DFT results

[r²SCAN on r²SCAN+rVV10 geometries] bare (0001) surface of α-Al₂O₃, surface Al atom (bonded to 3 O, and to O of the adsorbate; 0.3 Å above the adsorbate-free surface's top heavy atom) beside intact adsorbed SiMe3(OMe), surface coverage 0.73 nm⁻² (remark: at best metastable, as a reacted form is lower): Bader charge of Al (ground state) = 2.48 e, Bader charge of Al (with the core hole, counting its charge) = 2.98 e